Simulation summary

formula; space group; case; functional; remark; D(E) averaged from about 0.4 eV below to about 0.4 eV above E_F [states/eV per atom]; spin polarisation in the vicinity of the Fermi level [%]; cell spin magnetic moment [Bohr magnetons]; maximum local spin moment [Bohr magnetons]
MgTa3Fe8; Cm; O(i) (q = 0) center, 36-atom cell; DFT-PBEsol; doubtful: the cell isn't fully relaxed; 1.013; -10.30; 31.22; 1.675